Calculated properties

r2SCAN+rVV10 predicts that the band of the O-H stretch of hydrogen-bonded OH bonded to Si (one mode per cell) at the reacting site after the step O-MoOCl3* + NH3 → O-MoOCl2(NH2)* + HCl (earlier: MoOCl4 binds at O-H and loses Cl as HCl) on OH-terminated α-cristobalite SiO2(101) with 4.9 single Si-OH groups per nm² (1.6 nm² supercell) (remark: such values missed their lab check in r2SCAN+rVV10; the product may have lower forms) has a harmonic wavenumber of 3461 cm-1 and a harmonic wavenumber with D in place of H of 2522 cm-1. PBEsol predicts that the band of the antisymmetric Si-C stretch of CH3 bonded to Si (mixed with the rock of CH3 bonded to Si; 2 modes per cell) at the reacting site after the step SiMe3(NMe2) → SiMe3* + NMe2* on unpassivated Si(100) reconstructed into asymmetric dimers with p(2×2) periodicity (1.2 nm² supercell) (remark: the product may have lower forms) has a harmonic wavenumber (intensity-weighted mean) of 671 cm-1. r2SCAN+rVV10 predicts that the band of the antisymmetric C-H stretch of CH3 bonded to N (the highest in wavenumber of 3 such; one mode per cell) at the reacting site after the step SiMe3(NMe2) → SiMe3* + NMe2* on clean (0001) surface of the β polymorph of Si3N4 (1.5 nm² supercell) (remark: such values missed their lab check in r2SCAN+rVV10; the product may have lower forms) has a harmonic wavenumber of 3136 cm-1, an anharmonic wavenumber (Morse estimate) of 3001 cm-1 and a harmonic wavenumber with D in place of H of 2319 cm-1. r2SCAN predicts that the (H_i + Zr_Sc) complex in C-type Sc2O3 (charge 0, C1 symmetry, local vibrational mode: the highest of 3) has a harmonic wavenumber of 1410 cm-1, a harmonic wavenumber (80-site cell, one k-point) of 1447 cm-1 and a harmonic wavenumber (D in place of the defect's H) of 1011 cm-1. rev-vdW-DF2 gives the band of the Ir-C stretch of CH2 bonded to C and Ir (one mode per cell) at the reacting site before the step ZnEt* → Zn* + Et* (earlier: ZnEt2 dissociates at its bond to Et) on pristine Ir(111) slab (1.0 nm² supercell) (remark: such values missed their lab check in r2SCAN+rVV10) a harmonic wavenumber of 465 cm-1. RPBE at r2SCAN's lattice gives Be on Ga's site next to interstitial Li in zinc-blende GaAs [F-43m] (charge 0, C3v symmetry, local vibrational mode: the 3rd highest of 4, 2-fold degenerate) (remark: may depend on the cell's size and k-points) a harmonic wavenumber of 353 cm-1. rev-vdW-DF2 predicts that the band of the skeletal bend at W bonded to five F and three Ru (mixed with the Ru-F stretch of F bonded to Ru and W; the lower in wavenumber of 2 such; one mode per cell) at the reacting site before the step WF5* → WF4* + F* (earlier: WF6 dissociates at its bond to F) on pristine Ru(0001) slab (1.0 nm² supercell) (remark: such values missed their lab check in r2SCAN+rVV10) has a harmonic wavenumber of 311 cm-1. PBEsol predicts that the band of the Si-Si stretch of SiH bonded to two Cl and Si (mixed with the symmetric Si-Cl stretch of Cl bonded to Si; motion of the slab's own bonds; one mode per cell) at the reacting site after the step SiH2Cl2(g) → SiHCl2* + H* (at the two atoms of one dimer (bare Si and bare Si)) on clean Si0.75Ge0.25(001)-2×1 (2.4 nm² cell) (remark: the product may have lower forms) has a harmonic wavenumber of 436 cm-1. HSE06 at r2SCAN's lattice predicts that the (P_Si + P_Ge) complex in zinc-blende SiGe [No. 216] (an ordered alloy, charge +1, C3v symmetry, local vibrational mode: the only one, 2-fold degenerate) has a harmonic wavenumber (64-site cell, one k-point) of 448 cm-1. HSE06 gives the (V_Se + P_Se) complex in 2H-WSe2 [No. 194] (2H polytype, at the measured lattice, charge -1, C1 symmetry, local vibrational mode: the 2nd highest of 3) a harmonic wavenumber of 351 cm-1. PBEsol at r2SCAN's lattice predicts that Al on La's site next to Sr on La's site in hexagonal La2O3 [P-3m1] (charge -1, C1 but nearly Cs symmetry, local vibrational mode: the highest of 4, mainly a stretch of O-Al) (remark: its lab check passed, but had no case like this) has a harmonic wavenumber of 651 cm-1. r2SCAN+rVV10 gives a loss peak (mostly the bend of OH bonded to two Hf) in the infrared difference spectrum (after less before, reacting groups only, field normal to the surface, 20 cm-1 line width) of the step O-H* + MoO2Cl2 → O-MoO2Cl* + HCl on hydroxylated monoclinic HfO2(001), with 7.6 bridging OH per nm² (1.1 nm² cell) (remark: such values missed their lab check in r2SCAN+rVV10; the product may have lower forms) a harmonic wavenumber of 1104 cm-1.